crystal	symmetry	method	absorption of a small sphere in water (400 to 700 nm) [μm²/μm³]	absorption of a small sphere in water (700 to 1350 nm) [μm²/μm³]
AlPd₅Sb	P4/mmm	r²SCAN	16	2.6
BaMg10Au2	Fmmm	r²SCAN	15	2.8
Zn₂Au₄YCa	P4/mmm	r²SCAN	36	2.0
Ga₄Zn₃PtBa₂	P4̄m2	r²SCAN	20	5.2
CrW₂Nb	F4̄3m	r²SCAN	9.8	4.2
HfScN₂	P6₃/mmc	r²SCAN	26	12
Os₂PrSi₂	I4/mmm	r²SCAN	18	9.1
BaPd3Ge	Imma	r²SCAN	18	7.0
Au₆Ag₂Pd	C2/m	r²SCAN	27	4.1
Cu2AgAu2Zn2	C2/m	r²SCAN	25	1.2
ordered BaGe₀.₅Si₀.₅	P2₁/m	r²SCAN	12	4.9
Au₂CuMn	P4/mmm	r²SCAN	26	3.2
NiMgLaSi₂	I4̄m2	r²SCAN	14	6.3
AlAg₂La	Pnma	r²SCAN	20	4.5
Al₄Au₄Sr	I4/m	r²SCAN	12	4.2
InPt₂Mg₂Sc₅	P4/mbm	r²SCAN	21	7.3
CsCl-type TmCd	Pm-3m	r²SCAN	19	6.3
Na2PdAuIn4	Amm2	r²SCAN	19	4.7
ScPTe	Pmmn	r2SCAN+rVV10	14	7.2
V₂Ac₃N₆	I4/mmm	r²SCAN	11	3.3
ThTl	Pbcm	r²SCAN	17	3.9
Pb6S5	C2/m	r2SCAN+rVV10	8.1	6.4
Te₃Se	C2/m	r2SCAN+rVV10	3.7	0.99
GaAu₅Ag₆	C2/m	r²SCAN	34	1.3
SnInPd₄	C2/m	r²SCAN	31	4.8
Sn₃PtLa	P2₁/m	r²SCAN	12	3.8
Pt₈PdCaSr₂	R3̄m	r²SCAN	18	4.0
BaAuIn2	Cmcm	r²SCAN	17	6.2
ZnPd₃La₂Si₄	P4̄m2	r²SCAN	18	7.9
Ag₂TiMg	Fm3̄m	r²SCAN	20	6.1
Lu2Au2Sn	P42/mnm	r²SCAN	16	3.5
MgLa₃N	Pmmm	r2SCAN+rVV10	30	6.8